First-principles data

At the r2SCAN with HSE06 band edges level, Cl at the S position in tetragonal Cu₂S (at the allowed chemical potentials that minimize its formation energy) shows a formation energy with Fermi level in mid gap of 1.14 eV. According to r2SCAN with HSE06 band edges, Fe at the Zn position in monoclinic Bi₆ZnO₇(PO₄)₂ in C2, #5 has a transition level above valence band (+2/+1) of 0.77 eV, a transition level below conduction band (+2/+1) of 3.29 eV, a transition level above valence band (+1/0) of 2.79 eV, a transition level below conduction band (+1/0) of 1.27 eV, a transition level above valence band (0/-1) of 3.54 eV and a transition level below conduction band (0/-1) of 0.51 eV.